{"formula": "BN (boron nitride)", "sg": "F-43m", "case": "N PKA, bonded to 4 B, 184-atom cell at 0 K, kicked along [-0.08 -1 -0.75], 33° from pointing at a bonded neighbour, on a line that passes 0.4 Å from the N atom 2.5 Å ahead, one trajectory after a recoil of 32.6 eV", "xc": "r²SCAN molecular dynamics", "potential energy over the perfect crystal's (at 2.66 fs) [eV]": 6.48, "potential energy over the perfect crystal's (at 3.75 fs) [eV]": 11.31, "potential energy over the perfect crystal's (at 5.54 fs) [eV]": 13.73, "potential energy over the perfect crystal's (at 7.7 fs) [eV]": 15.27, "potential energy over the perfect crystal's (at 12.05 fs) [eV]": 22.13, "potential energy over the perfect crystal's (at 18.26 fs) [eV]": 23.97}
{"formula": "GaP (gallium phosphide)", "sg": "F-43m", "case": "Ga PKA, bonded to 4 P, 144-atom cell at 0 K, kicked along [1 1 0.17], 28° from pointing at a bonded neighbour, on a line that passes 0.5 Å from the Ga atom 3.8 Å ahead, one trajectory after a recoil of 35.7 eV", "xc": "HSE06 on r²SCAN geometries", "remark": "not checked against measurements", "potential energy over the perfect crystal's (at the trajectory's highest frame) [eV]": 27.04}
{"formula": "WS2 (tungsten disulfide)", "case": "S PKA, 2H polytype, bonded to 3 W, 150-atom cell at 0 K, at r2SCAN+rVV10's lattice, kicked about 3° off [0001], 47° from pointing at a bonded neighbour, on a line that passes 0.2 Å from the S atom 3.1 Å ahead, one trajectory after a recoil of 35.7 eV", "xc": "PBEsol on r²SCAN geometries", "remark": "not checked against measurements; may be off, as a trajectory didn't conserve energy well", "potential energy over the perfect crystal's (at the trajectory's highest frame) [eV]": 27.83}
{"formula": "Sb2Te3 (antimony telluride)", "case": "Sb PKA, tetradymite structure, bonded to 6 Te, 140-atom cell at 0 K, at r2SCAN+rVV10's lattice, kicked about 3° off [0001], 53° from pointing at a bonded neighbour, on a line that passes 2.2 Å from the Te atom 4.8 Å ahead, one trajectory after a recoil of 4.38 eV", "xc": "r²SCAN molecular dynamics", "potential energy over the perfect crystal's (at 82.1 fs) [eV]": 1.90, "potential energy over the perfect crystal's (at 119.6 fs) [eV]": 2.60, "potential energy over the perfect crystal's (at 172.1 fs) [eV]": 3.58, "potential energy over the perfect crystal's (at 254.6 fs) [eV]": 2.30, "potential energy over the perfect crystal's (at 382.1 fs) [eV]": 2.60, "potential energy over the perfect crystal's (at 577.1 fs) [eV]": 2.89}
{"formula": "AlAs", "sg": "F-43m", "case": "recoiling As atom, bonded to 4 Al, 144-atom cell at 0 K, kicked along [0.75 0.4 1], 54° from pointing at a bonded neighbour, on a line that passes 1.4 Å from the As atom 3.8 Å ahead, one trajectory after a recoil of 17.2 eV", "xc": "RPBE on r²SCAN geometries", "remark": "not checked against measurements", "potential energy over the perfect crystal's (at the trajectory's highest frame) [eV]": 12.58}
{"formula": "WSe2 (tungsten diselenide)", "case": "W PKA, 2H polytype, bonded to 6 Se, 150-atom cell at 0 K, at r2SCAN+rVV10's lattice, kicked about 3° off [-1010], 38° from pointing at a bonded neighbour, on a line that passes 1.6 Å from the W atom 2.9 Å ahead, one trajectory after a recoil of 42.8 eV", "xc": "PBEsol on r²SCAN geometries", "remark": "not checked against measurements", "potential energy over the perfect crystal's (at the trajectory's highest frame) [eV]": 29.70}
{"formula": "GaN (gallium nitride)", "sg": "P6_3mc", "case": "Ga PKA, wurtzite structure, bonded to 4 N, 192-atom cell at 0 K, kicked about 3° off [000-1], 69° from pointing at a bonded neighbour, on a line that passes 0.2 Å from the N atom 3.2 Å ahead, one trajectory after a recoil of 51.4 eV", "xc": "DFT-r2SCAN", "remark": "not checked against measurements", "potential energy over the perfect crystal's (at the trajectory's highest frame) [eV]": 41.67}
{"formula": "AlF3 (aluminum fluoride)", "case": "F PKA, α-AlF3 structure, bonded to 2 Al, 176-atom cell at 0 K, kicked about 3° off [-1010], 78° from pointing at a bonded neighbour, on a line that passes 0.2 Å from the F atom 3.4 Å ahead, one trajectory after a recoil of 20.6 eV", "xc": "DFT-r2SCAN", "remark": "not checked against measurements", "potential energy over the perfect crystal's (at the trajectory's highest frame) [eV]": 14.32}
{"formula": "AlN", "sg": "P63mc", "case": "recoiling Al atom, wurtzite structure, bonded to 4 N, 192-atom cell at 0 K, kicked about 3° off [10-10], 59° from pointing at a bonded neighbour, on a line that passes 0.5 Å from the N atom 3.6 Å ahead, one trajectory after a recoil of 97.2 eV", "xc": "HSE06 on r²SCAN geometries", "remark": "not checked against measurements", "potential energy over the perfect crystal's (at the trajectory's highest frame) [eV]": 67.36}
{"formula": "InGaZnO4 (IGZO)", "case": "O PKA, layered, Ga/Zn-ordered structure, axes b < a < c, bonded to 1 Ga and 3 In, 182-atom cell at 0 K, kicked about 3° off [100], 62° from pointing at a bonded neighbour, on a line that passes 0.9 Å from the In atom 3.9 Å ahead, one trajectory after a recoil of 14.3 eV", "xc": "r²SCAN molecular dynamics", "remark": "may be off, as a trajectory didn't conserve energy well; may depend on the k-points and the cell's size", "potential energy over the perfect crystal's (at 2.57 fs) [eV]": 0.43, "potential energy over the perfect crystal's (at 4.28 fs) [eV]": 1.04, "potential energy over the perfect crystal's (at 6.02 fs) [eV]": 1.81, "potential energy over the perfect crystal's (at 8.69 fs) [eV]": 3.09, "potential energy over the perfect crystal's (at 12.46 fs) [eV]": 4.97, "potential energy over the perfect crystal's (at 18.9 fs) [eV]": 7.78}
{"formula": "As2GaIn", "case": "In PKA, CuAu-ordered zinc blende structure, bonded to 4 As, 144-atom cell at 0 K, kicked about 3° off [111], 2° from pointing at a bonded neighbour, on a line that passes 0.1 Å from the As atom 2.6 Å ahead, one trajectory after a recoil of 10.9 eV", "xc": "PBEsol on r²SCAN geometries", "remark": "not checked against measurements", "potential energy over the perfect crystal's (at the trajectory's highest frame) [eV]": 7.74}
{"formula": "InP", "sg": "F-43m", "case": "recoiling In atom, bonded to 4 P, 144-atom cell at 0 K, kicked along [0.27 -0.77 1], 48° from pointing at a bonded neighbour, on a line that passes 1.0 Å from the In atom 4.0 Å ahead, one trajectory after a recoil of 15.7 eV", "xc": "HSE06 on r²SCAN geometries", "remark": "not checked against measurements", "potential energy over the perfect crystal's (at the trajectory's highest frame) [eV]": 12.32}
{"formula": "MoS2 (molybdenum disulfide)", "case": "S PKA, 2H polytype, bonded to 3 Mo, 150-atom cell at 0 K, at r2SCAN+rVV10's lattice, kicked along [0.7 0.3 -1 0.48], 31° from pointing at a bonded neighbour, on a line that passes 0.8 Å from the S atom 4.4 Å ahead, one trajectory after a recoil of 51.4 eV", "xc": "r²SCAN molecular dynamics", "potential energy over the perfect crystal's (at 3.88 fs) [eV]": 5.02, "potential energy over the perfect crystal's (at 5.25 fs) [eV]": 9.90, "potential energy over the perfect crystal's (at 8.29 fs) [eV]": 20.29, "potential energy over the perfect crystal's (at 11.81 fs) [eV]": 18.33, "potential energy over the perfect crystal's (at 17.3 fs) [eV]": 13.91, "potential energy over the perfect crystal's (at 26.81 fs) [eV]": 22.49}
{"formula": "Si3N4", "case": "recoiling Si atom, β-Si3N4 structure, bonded to 4 N, 182-atom cell at 0 K, kicked along [-0.54 0.06 0.49 -1], 34° from pointing at a bonded neighbour, on a line that passes 0.3 Å from the Si atom 3.0 Å ahead, one trajectory after a recoil of 97.2 eV", "xc": "DFT-r2SCAN", "remark": "not checked against measurements", "potential energy over the perfect crystal's (at the trajectory's highest frame) [eV]": 71.72}
{"formula": "SiC (silicon carbide)", "sg": "P6_3mc", "case": "C PKA, 4H polytype, on one of the polytype's inequivalent sites, bonded to 4 Si, 192-atom cell at 0 K, kicked about 3° off [0001], 68° from pointing at a bonded neighbour, on a line that passes 0.2 Å from the Si atom 3.1 Å ahead, one trajectory after a recoil of 97.2 eV", "xc": "r²SCAN molecular dynamics", "potential energy over the perfect crystal's (at 269.82 fs) [eV]": 40.69, "potential energy over the perfect crystal's (at 405.03 fs) [eV]": 32.99}